Calculated properties

At the r2SCAN meta-GGA level, the lead titanium oxide PbTi2O5 (Pmmn) shows a lattice thermal conductivity along a at 300 K by the Boltzmann equation in r2SCAN of 3.97 W/(m K), a lattice thermal conductivity along b at 300 K by the Boltzmann equation in r2SCAN of 2.98 W/(m K), a lattice thermal conductivity along c at 300 K by the Boltzmann equation in r2SCAN of 1.37 W/(m K), a free path beyond which half of the heat is carried at 300 K by the Boltzmann equation in r2SCAN of 2.9 nm, a mean lattice thermal conductivity with one isotope of each element at 300 K by the Boltzmann equation in r2SCAN of 2.79 W/(m K) and a share of the heat-carrying phonons' scattering that is by four-phonon collisions at 300 K by the Boltzmann equation in r2SCAN of 17.2 %.
At the r2SCAN meta-GGA level, the (321) surface of vanadium boride V2B (I4/mcm) shows a surface energy of 3.67 J/m².
At the r²SCAN+rVV10 level, Th5SbTe4 (I4/m) shows a density of 9.49 g/cm³, an energy above competing phases of 74 meV/atom, a cohesive energy of 5.62 eV/atom and a states at Fermi level of 0.82 per eV per atom.
At the r2SCAN meta-GGA level, the (101) surface of Ca2Pd2In intermetallic (C2/c) shows a work function of 3.44 eV.
At the r2SCAN meta-GGA level, the InZnGeAs3 (011) surface (C222) shows a surface energy of 0.62 J/m².
At the r²SCAN+U level, the zinc manganese iron oxide Zn3MnFe8O16 (R3m) shows a volume of 10.8 Å³ per atom.
At the r2SCAN meta-GGA level, double perovskite HoSr2SbO6 shows a density of 6.64 g/cm³ and an energy above competing phases of -77 meV/atom. Measurements on HoSr2SbO6 (tetragonal) find a density of 6.69 g/cm³.
According to r2SCAN meta-GGA, Pt3In7 (Im-3m) has a magnetic moment of 0.00 μB per atom.
According to r2SCAN meta-GGA, the (11-2) surface of niobium nickel arsenide Nb2NiAs (P21/m) (no spin) has a work function of 4.32 eV.
According to HSE06 hybrid DFT, the scandium zirconium oxide Sc2ZrO5 (Pnma) has a magnetic moment of 0.00 μB per atom.
According to r²SCAN+rVV10, the strontium magnesium gallium nitride SrMg2Ga2N4 (Cm) has a shear modulus of 76 GPa and a Young's modulus of 191 GPa.
At the r²SCAN+rVV10 level, CsLaZnTe3 (Cmcm) shows a density of 5.22 g/cm³, an energy above competing phases of -3 meV/atom and a cohesive energy of 3.72 eV/atom. In the lab, it shows a density of 5.248 g/cm³ (orthorhombic, 153 K, calculated from X-ray cell).
According to r2SCAN meta-GGA, chekhovichite (Bi2Te4O11) has a free path beyond which half of the heat is carried at 300 K by the Boltzmann equation in r2SCAN of 4.2 nm and a share of the heat-carrying phonons' scattering that is by four-phonon collisions at 300 K by the Boltzmann equation in r2SCAN of 19.4 %.
At the HSE06 hybrid DFT level, the calcium indium oxide Ca2In2O5 (Pnma) shows a lattice thermal conductivity along a at 300 K by the Boltzmann equation in HSE06 of 4.36 W/(m K), a lattice thermal conductivity along b at 300 K by the Boltzmann equation in HSE06 of 3.88 W/(m K), a lattice thermal conductivity along c at 300 K by the Boltzmann equation in HSE06 of 3.75 W/(m K), a free path beyond which half of the heat is carried at 300 K by the Boltzmann equation in HSE06 of 26.9 nm, a mean lattice thermal conductivity with one isotope of each element at 300 K by the Boltzmann equation in HSE06 of 4.03 W/(m K) and a share of the heat-carrying phonons' scattering that is by four-phonon collisions at 300 K by the Boltzmann equation in HSE06 of 6.7 %.
According to r2SCAN meta-GGA, ordered As2Se1.5S1.5 (P21/m) has an electronic permittivity by r2SCAN of 11.90.
At the r²SCAN+rVV10 level, Zr5Ga4 (P63/mcm) (remark: the magnetic order is undecided) shows a largest atomic moment of 0.08 μB, a magnetisation of 0.03 T, a size of the spin polarisation at Fermi level of 6 % and a lead of parallel spins over the best other order of 1 meV per magnetic atom.
According to r2SCAN meta-GGA, the (11-20) surface of YPd2In intermetallic (P63/mmc) has a work function of 3.90 eV.
According to r2SCAN meta-GGA, FeGa4 intermetallic (Im-3m) has a density of 6.53 g/cm³, an energy above competing phases of 5 meV/atom, a cohesive energy of 3.28 eV/atom and a states at Fermi level of 0.29 per eV per atom.
According to r2SCAN meta-GGA, the manganese vanadium sulfide MnVS3 (P-1) has a bulk modulus of 59 GPa.
According to r2SCAN meta-GGA, Sb2AsTe (R-3m) has a density of 6.68 g/cm³, an energy above competing phases of 119 meV/atom, a cohesive energy of 2.48 eV/atom and a states at Fermi level of 0.64 per eV per atom.
According to r²SCAN+rVV10, the indium tin sulfide InSn2S4 (Cmmm) has a bulk modulus of 56 GPa.
At the HSE06 hybrid DFT level, NaCuO (I4/mmm) shows a magnetic moment of 0.00 μB per atom.
According to r²SCAN+rVV10, the lead scandium selenide PbSc2Se4 (Pnma) has a volume of 24.4 Å³ per atom.
At the r2SCAN meta-GGA level, FeCo6Ga5 intermetallic (Cmmm) shows a largest atomic moment of 3.06 μB, a magnetisation of 0.00 T, a size of the spin polarisation at Fermi level of 0.00 % and a lead of parallel spins over the best other order of -15 meV per magnetic atom.
According to r2SCAN meta-GGA, Fe3Ni intermetallic (Cmmm) has a density of 8.18 g/cm³, an energy above competing phases of 38 meV/atom, a cohesive energy of 4.69 eV/atom and a states at Fermi level of 0.71 per eV per atom.
At the phonons alone in PBEsol, at 300 K level, the scandium lead sulfide Sc3PbS (Pnma) shows a mean free path of electrons at 300 K of 1.6 nm.
At the derived from AMSET without the carriers' screening of phonons (r²SCAN's bands fitted to HSE06's, with spin-orbit coupling), and from the phonons' Boltzmann equation (r²SCAN) level, chalcopyrite silver gallium selenide shows a peak figure of merit with holes at 600 K for the lattice scaled from 300 K of 0.744.
At the r2SCAN meta-GGA level, MnGa4 intermetallic (Im-3m) shows a ratio of the second-greatest to the greatest of the three principal plasma energies of 1, a share of sunlight that a flat surface absorbs of 49 %, a transmittance of daylight through a film 10 nm thick of 16 %, a plasmonic quality −ε1/ε2 at 250 nm of 0.57, a reflectance at 250 nm of 56 % and a contrast of the reflectance between polarisations at 250 nm of 0 points.
According to r2SCAN meta-GGA, BaSrPtZn (R3m) has a density of 5.69 g/cm³, an energy above competing phases of -5 meV/atom, a cohesive energy of 3.38 eV/atom and a states at Fermi level of 0.52 per eV per atom.
At the r²SCAN+U level, α-B2O3 (P3121) shows a formation energy of -2.63 eV per atom. In the lab, B2O3 (P3121) shows a formation enthalpy of -1272.8 kJ/mol (α (hexagonal), single crystal).
According to HSE06 hybrid DFT, InSbSe (P21/m) has a computed least direct gap of 1.39 eV and a computed band gap with spin-orbit coupling of 1.08 eV.
According to r2SCAN meta-GGA, Ag2ZnSiS4 (I-42m) has a density of 4.37 g/cm³, an energy above competing phases of 34 meV/atom and a cohesive energy of 3.54 eV/atom. As measured, Ag2ZnSiS4 (monoclinic, Pc) has a density of 4.366 g/cm³ (calculated from X-ray cell).